First-principles data

a-InGaZnO4 (cooling rate 3 K/ps), In atom (neighbours O at 2.03, 2.10, 2.12 and 2.12 Å; nearest metal Zn at 3.00 Å; 2.5 Å from the defect) at an O vacancy with one H 4.1 Å away (charge 0; as H on metal; the missing O was bonded to 1 In, 1 Ga and 1 Zn; the metals nearest to the vacant site are In at 2.2 Å, Zn at 2.3 Å, In at 2.5 Å, Zn at 2.5 Å and Zn at 3.2 Å) by LAK on r2SCAN geometries (remark: a learned potential made the glass; the structure isn't a minimum in HSE06; it may ionize in a larger cell; this form is never the stable one in HSE06) => site-projected s spin magnetisation (PAW sphere) 0.020 electrons, on-site p spin magnetisation within the PAW radius 0.005 electrons, spin-up minus spin-down d occupation in the atom's PAW sphere 0.002 electrons
amorphous In-Ga-Zn oxide (In:Ga:Zn = 2:3:1), Zn atom (neighbours O at 1.99, 2.00, 2.04, 2.13 and 2.25 Å; nearest metal Ga at 2.66 Å; 4.32 Å from the defect) at an O vacancy holding one H (charge 0; as H on metal; the missing O was bonded to 1 In, 2 Ga and 1 Zn; nearest metals Ga at 1.8 Å, Ga at 2.2 Å, In at 2.4 Å, Zn at 2.9 Å and Ga at 3.6 Å) by DFT (r2SCAN) (remark: a learned potential made the glass; it may ionize in a larger cell; this form is never the stable one in HSE06) => site-projected s spin magnetisation (PAW sphere) 0.014 electrons, on-site p spin magnetisation within the PAW radius 0.014 electrons, spin-up minus spin-down d occupation in the atom's PAW sphere 0.016 electrons